Computed values

With r2SCAN meta-GGA, we obtain for a Ta-on-Hf substitution neighboring a Si-on-Hf substitution in ordered Hf0.5Zr0.5O2 (space group Pc, No. 7) (C1-symmetric defect in the -1 charge state, polar orthorhombic host with alternating hafnium and zirconium (001) planes) a mean Si–O distance (defect Si to 3 O neighbours) of 1.768 Å and a net integrated spin magnetization of 0 μB.